Calculated properties

Task: estimate the r²SCAN result for neutral antisite nickel on the sulfur sublattice (site 2 of 4) in Zr2NiS4 (Cm) (35-atom simulation cell).
Answer: average outward movement of the atoms coordinating the defect site -0.040 Å and maximum host-atom displacement 0.057 Å

Task: estimate the r²SCAN result for the neutral germanium vacancy in SrGeN2 (I-42d) (32-atom simulation cell).
Answer: average outward movement of the atoms coordinating the defect site 0.182 Å and maximum host-atom displacement 0.303 Å

Q: What does r²SCAN give for neutral antisite antimony on the strontium sublattice in SrSbO2Cl (Cmcm) (30-atom simulation cell)?
A: The average outward movement of the atoms coordinating the defect site is -0.014 Å and the maximum host-atom displacement is 0.167 Å.

Task: estimate the r²SCAN result for a neutral Pd-on-Pt antisite in Ba4PtPd2 (I-42d) (28-atom cell).
Answer: average outward movement of the atoms coordinating the defect site 0.029 Å and maximum host-atom displacement 0.031 Å

Task: estimate the HSE06 result for the neutral molybdenum vacancy in La2MoO6 (P21/c) (36-atom simulation cell).
Answer: average outward movement of the atoms coordinating the defect site 0.161 Å and maximum host-atom displacement 0.735 Å

Task: estimate the r²SCAN result for neutral antisite hafnium on the tantalum sublattice (site 2 of 3) in HfTa5C6 (P-3m1) (48-atom simulation cell).
Answer: average outward movement of the atoms coordinating the defect site 0.031 Å and maximum host-atom displacement 0.032 Å

Task: estimate the r²SCAN result for the neutral ruthenium vacancy (site 3 of 3) in Ru5Al6 (C2/m) (33-atom simulation cell).
Answer: average outward movement of the atoms coordinating the defect site -0.014 Å and maximum host-atom displacement 0.052 Å

Task: estimate the r²SCAN result for the neutral arsenic vacancy (site 4 of 8) in GaAl3As4 (P3m1) (64-atom simulation cell).
Answer: average outward movement of the atoms coordinating the defect site -0.167 Å and maximum host-atom displacement 0.520 Å

Task: estimate the PBEsol result for neutral antisite iron on the gadolinium sublattice in GdFe2 (Fd-3m) (24-atom simulation cell).
Answer: average outward movement of the atoms coordinating the defect site -0.066 Å and maximum host-atom displacement 0.075 Å

Q: What does r²SCAN give for the neutral platinum vacancy in Ir3PtGe4 (Pm) (32-atom simulation cell)?
A: The average outward movement of the atoms coordinating the defect site is -0.058 Å and the maximum host-atom displacement is 0.221 Å.

Task: estimate the r²SCAN result for the neutral rhodium vacancy (site 2 of 3) in Y6Rh5Pd (Cmmm) (36-atom simulation cell).
Answer: average outward movement of the atoms coordinating the defect site -0.009 Å and maximum host-atom displacement 0.035 Å

Q: What does HSE06 give for the neutral sulfur vacancy (6-fold site) in Sr4GeS5 (I4) (40-atom simulation cell)?
A: The average outward movement of the atoms coordinating the defect site is -0.037 Å and the maximum host-atom displacement is 0.511 Å.

Task: estimate the r²SCAN result for a neutral Sb-on-V antisite in VPd6Sb (P4/mmm) (32-atom cell).
Answer: average outward movement of the atoms coordinating the defect site 0.047 Å and maximum host-atom displacement 0.062 Å

Task: estimate the r²SCAN result for neutral antisite boron on the nickel sublattice (site 2 of 3) in Ni7B3 (P63mc) (40-atom simulation cell).
Answer: average outward movement of the atoms coordinating the defect site -0.592 Å and maximum host-atom displacement 1.108 Å

Task: estimate the r²SCAN result for a neutral In vacancy (next to 2 As and 2 P) in In5Ga3P3As5 (Pmm2) (32-atom cell).
Answer: average outward movement of the atoms coordinating the defect site -0.270 Å and maximum host-atom displacement 0.600 Å

Q: What does r²SCAN give for the neutral arsenic vacancy (next to 6 Ir and 3 Zr) in ZrIrAs (P31m) (27-atom simulation cell)?
A: The average outward movement of the atoms coordinating the defect site is -0.182 Å and the maximum host-atom displacement is 0.462 Å.